Simulation summary

BaAl4Se7 in Pc, on the r2SCAN+rVV10 structure by r2SCAN0 => theoretical least direct gap 4.32 eV